Simulation summary

VSi [Cmmm] | MACE-MPA-0 (machine-learned potential) | volume: 13.0 A^3/atom